Computed values

cubic perovskite TaAgO3, -1% biaxial strain in the (001) plane by PBEsol (remark: without LO-TO splitting) => maximum zone-center phonon frequency (no LO-TO splitting) 604 cm⁻¹
Ti5ZrN6 [#12], -1.2% uniaxial strain along [100] by PBE => density of electronic states g(E) within roughly 0.4 eV on either side of the Fermi level 0.411 states/eV per atom, E(ε) − E(0) 1.864 meV per atom, σ (uniaxial, tension positive) -4.918 GPa